Simulation summary

r2SCAN gives NbLa2SrO6 (space group R-3) a volume of 15 Å³/atom.

PBEsol predicts that U3Sb4 (space group I-43d) (+2.4% (111) biaxial strain, out-of-plane dimension fixed) has a magnetic moment of 0.9 μB/atom. When unstrained U3Sb4 (Th3P4 type, I-43d) is measured, the saturation moment per atom is 0.669 μB.